Simulation summary

At the HSE06+D3 level, ordered AlTeBr$_{0.5}$I$_{0.5}$ (space group P1, #1) shows a lattice constant a of 4.095 Å, a lattice constant b of 6.914 Å, a lattice constant c of 8.242 Å, a density of 3.799 g/cm³, a mean distance to the nearest neighbour of 2.467 Å and a mean distance from Br to its nearest neighbour of 2.261 Å.
According to r²SCAN, Nb$_{2}$FeB$_{2}$ (space group P4/mbm, #127) has a lattice constant a of 5.932 Å and a lattice constant c of 3.248 Å.
According to SevenNet-l3i5 (machine-learned potential), neutral $\mathrm{V_{N}}$ in Sr$_{3}$RhN$_{3}$ (space group P6$_{3}$/m, #176) (vs. pure elements, 28 atoms/cell) has a defect formation energy of 1.0 eV.
According to GGA-PBEsol, the (100) facet of BeCN$_{2}$ (space group I$\bar{4}$m2, #119) (8.9 Å thick film) has a computed smallest direct gap of 4.118 eV.